DFT (r2SCAN) gives Hf2ZrZn3 (P4/mmm) a lightness (L*) of 80, a CIELAB a* (+ red, − green) of -2, a CIE 1976 b* coordinate of 2 and a CIELAB chroma of 2.

DFT (r2SCAN) gives RuLa2Si3 (Fmmm) a mean atomic volume of 22 Å3/atom.